HSE06-D3(BJ)//r2SCAN+rVV10 gives the etch step (*Si)(*SiH)2Si• + C2F6(g) → (*Si)(*SiH)2SiF + CF3(CF2)(g) (the dangling bond taking F from C2F6) on (110) surface of silicon with every outermost atom terminated by a single hydrogen atom (1.25 nm² cell) (remark: its k-points omit Γ, so the gap may be too wide) a calculated gap between the highest occupied and lowest unoccupied levels of the thin slab before reaction, including surface states of 1.57 eV, a slab HOMO energy vs. vacuum before the reaction step of -5.28 eV, a vacuum-aligned LUMO level of the starting slab of -3.71 eV, a calculated energy gap Eg of the thin slab with its surface states at the transition state of 1.29 eV, a calculated electronic band gap of the thin slab model at the end of the step, including surface states, with any evolved gas removed of 2.51 eV and a vacuum-aligned highest occupied level of the product slab, free of gaseous products of -5.69 eV. HSE06-D3(BJ)//r2SCAN+rVV10 gives the etch step (*NH)2(*O)Si(OH) + H2O(g) → (*NH)2Si(OH)2 + *OH (H2O breaking the Si-O back bond) on amorphous Si2N2O surface with 1.7 NH2/nm², 3.4 OH/nm² and 3.4 NH/nm² (at the Si that starts bonded to O at 1.62, O at 1.66, N at 1.70 and N at 1.73 Å, whose 1.66 Å bond breaks, 1.18 nm² cell) (remark: its edge-sharing tetrahedra may be unusually reactive; one patch of a glass that a learned potential made; one site of one small amorphous model; the surface is metastable, as it has a lower form) a calculated Eg of the thin slab with adsorbed products, surface states included of 5.21 eV. HSE06-D3(BJ)//r2SCAN+rVV10 gives the reaction InMe2* → InMe* + Me* (further dissociation; following InMe3 → InMe2* + Me*; the grafted In is bonded to two O of the surface) on clean (-111) face of m-HfO2 (1.31 nm² cell) a calculated gap between the highest occupied and lowest unoccupied levels of the unreacted thin slab (surface states included) of 4.26 eV, a slab HOMO energy vs. vacuum before reaction of -6.10 eV, an E_LUMO − E_vac of the slab before reaction of -1.84 eV, a calculated band gap Eg of the thin slab with surface states at the transition-state geometry of 4.01 eV and a calculated thin-slab Eg including surface states in the adsorbed-product state of 3.94 eV. HSE06-D3(BJ)//r2SCAN+rVV10 gives the etch step (*O)3Si(OSi(CH3)3) + HF(g) → (*O)3SiF + Si(CH3)3(OH)(g) (HF replacing OSi(CH3)3) on a-SiO2 slab with a trimethylsilyloxy surface density of 2.1/nm² and a surface OH density of 2.1/nm² (at the Si that starts bonded to O at 1.59, O at 1.61, O at 1.65 and O at 1.65 Å, whose 1.59 Å bond breaks, 1.45 nm² cell) (remark: one patch of a glass that a learned potential made; one site of one small amorphous model; the product has a lower form) a calculated electronic band gap of the thin slab model at the end of the step, including surface states, with any evolved gas removed of 6.50 eV, a vacuum-aligned highest occupied level of the product slab, free of gaseous products of -7.89 eV and a vacuum-aligned lowest unoccupied level of the product slab, free of gaseous products of -1.39 eV. HSE06-D3(BJ)//r2SCAN+rVV10 predicts that the etch step (*N)SiF3 + CF4(g) → *N(CF3) + SiF4(g) (CF4 breaking the last Si-N back bond; once the site has reacted with 2 HF) on amorphous Si3N4 terminated with 4.3 F atoms and 4.3 NH groups per nm² (at the Si that starts bonded to F at 1.57, F at 1.58, F at 1.58 and N at 1.67 Å, whose 1.67 Å bond breaks, 1.16 nm² cell) (remark: its edge-sharing tetrahedra may be unusually reactive; one patch of a glass that a learned potential made; one site of one small amorphous model; the surface is metastable, as it has a lower form) has a calculated electronic band gap of the thin slab model at the end of the step, including surface states, with any evolved gas removed of 5.11 eV, a vacuum-aligned highest occupied level of the product slab, free of gaseous products of -7.04 eV and a vacuum-aligned lowest unoccupied level of the product slab, free of gaseous products of -1.93 eV. r2SCAN+rVV10 gives the etch step CCl4(g) → CCl3 (near the surface, with no covalent bond to it) + Cl (on 2 In), where the CCl3 is held as a cation (CCl4 breaking its C-Cl bond) on clean bixbyite-type In2O3(111) (1.78 nm² cell) a calculated gap between the highest occupied and lowest unoccupied levels of the thin slab before reaction, including surface states of 1.39 eV, a calculated energy gap Eg of the thin slab with its surface states at the transition state of 0.79 eV and a calculated Eg of the thin slab with adsorbed products, surface states included of 1.07 eV. HSE06-D3(BJ)//r2SCAN+rVV10 gives the reaction InCH3(g) → InCH3* (adsorption of a growth species) on clean AlAs(110) (1.36 nm² cell) (remark: its k-points omit Γ, so the gap may be too wide) a calculated gap of the thin slab with its surface states before adsorption of 2.20 eV, a pre-adsorption slab HOMO vs. E_vac of -6.00 eV, a lowest unoccupied state of the slab without the adsorbate, relative to E_vac of -3.80 eV, a calculated Eg,slab after molecular adsorption of 2.17 eV, a HOMO energy of the slab with the adsorbed molecule vs. vacuum of -5.66 eV and a LUMO of the slab with the adsorbed molecule vs. vacuum of -3.49 eV. r2SCAN+rVV10 predicts that the etch step (*Ge)(*Si)GeCl2 + H(g) → (*Si)GeHCl2 + *Ge• (H• breaking the Ge-Ge back bond; once the site has reacted with 1 Cl2) on Cl/Si0.5Ge0.5(100)-(2×1) at a coverage of one Cl on each dimer atom (at a site with one Ge that starts bonded to Cl at 2.18, Cl at 2.27, Si at 2.44 and Ge at 2.52 Å, whose 2.52 Å bond breaks, 1.22 nm² cell) (remark: includes the strain of a crowded layer; its k-points omit Γ, so the gap may be too wide; one random arrangement of the alloy) has a calculated gap between the highest occupied and lowest unoccupied levels of the thin slab before reaction, including surface states of 1.43 eV. HSE06-D3(BJ)//r2SCAN+rVV10 predicts that the etch step *NH + HCl(g) → Cl (on 1 Al) + *NH-H (HCl splitting its H-Cl bond) on AlN(10-10) with each surface Al terminated by one F and each surface N by one H (0.93 nm² cell) has a calculated gap between the highest occupied and lowest unoccupied levels of the thin slab before reaction, including surface states of 6.05 eV, a slab HOMO energy vs. vacuum before the reaction step of -9.18 eV, a vacuum-aligned LUMO level of the starting slab of -3.14 eV and a calculated energy gap Eg of the thin slab with its surface states at the transition state of 6.04 eV. HSE06-D3(BJ)//r2SCAN+rVV10 gives the reaction O-H* + In(NMe2)3 → O-In(NMe2)2* + HNMe2 (first ligand exchange) on hydroxylated α-Al2O3(0001), with 15.3 bridging OH per nm² (1.37 nm² cell) a calculated gap between the highest occupied and lowest unoccupied levels of the unreacted thin slab (surface states included) of 5.65 eV, a slab HOMO energy vs. vacuum before reaction of -6.32 eV, an E_LUMO − E_vac of the slab before reaction of -0.67 eV, a calculated band gap Eg of the thin slab with surface states at the transition-state geometry of 4.36 eV, a calculated gap between the highest occupied and lowest unoccupied levels of the reacted thin slab (surface states included, any gaseous product removed) of 4.04 eV and a vacuum-aligned highest occupied eigenvalue of the slab in the final state without any gas-phase product of -5.05 eV. r2SCAN+rVV10 gives the etch step (*Ge)(*GeH)GeBr2 → the surface without it + GeBr2(g) (GeBr2 leaving; once the site has reacted with 1 HBr) on (110) surface of germanium with every outermost atom terminated by a single hydrogen atom (1.36 nm² cell) (remark: its k-points omit Γ, so the gap may be too wide) a calculated gap between the highest occupied and lowest unoccupied levels of the thin slab before reaction, including surface states of 1.44 eV and a calculated electronic band gap of the thin slab model at the end of the step, including surface states, with any evolved gas removed of 1.41 eV. r2SCAN+rVV10 gives the etch step *Ga + *NH2 + HCl(g) → *Ga-Cl + NH3(g) (HCl turning NH2 into NH3; once the site has reacted with 1 HCl) on GaN(10-10), with one NH2 on each top Ga and one H on each top N (0.99 nm² cell) (remark: includes the relief of any strain from the step before; other bonds change too) a calculated electronic band gap of the thin slab model at the end of the step, including surface states, with any evolved gas removed of 2.05 eV.